Simulation summary

Al3GaN2As2 [Cmm2] by PBEsol => N(E) within ~0.2 eV of E_F 0.167 states/eV per atom
Ti3Au intermetallic [P4/mmm] by rMS-RPBEl => N(E) within ~0.2 eV of E_F 1.000 states/eV per atom, Fermi-surface average of v_F 2.034 10⁵ m/s
ScRuRh2B [P4/mmm] by HSE12+SOC => N(E) within ~0.2 eV of E_F 0.277 states/eV per atom
Ti2W [I4/mmm] by LDA => N(E) within ~0.2 eV of E_F 1.717 states/eV per atom, Fermi-surface average of v_F 2.633 10⁵ m/s
strontium mercury copper arsenide SrHgCu2As2 [P-3m1] by HSE06 => N(E) within ~0.2 eV of E_F 0.132 states/eV per atom
TiCuIn intermetallic [P6_3/mmc] by PBEsol => N(E) within ~0.2 eV of E_F 0.895 states/eV per atom, shear modulus (VRH average) 57.64 GPa, Young's modulus (Voigt–Reuss–Hill average) 149.2 GPa, C11 212.0 GPa, C12 107.1 GPa, C13 69.36 GPa
Nb2CrMn intermetallic [Fm-3m], uniaxial strain ε = -2% along [001] by HSE06 => N(E) within ~0.2 eV of E_F 0.674 states/eV per atom, Fermi-surface average of v_F 4.966 10⁵ m/s, total energy per atom referenced to zero strain 7.042 meV/atom, tension-positive uniaxial stress -8.378 GPa
L12 Ni3Cr, uniaxial strain ε = -2% along [001] by PBEsol => N(E) within ~0.2 eV of E_F 1.103 states/eV per atom, Fermi-surface average of v_F 2.103 10⁵ m/s, spin polarization near the Fermi level 79.58 %, maximum site-projected spin moment 2.000 μ_B, total energy per atom referenced to zero strain 2.761 meV/atom, tension-positive uniaxial stress -4.042 GPa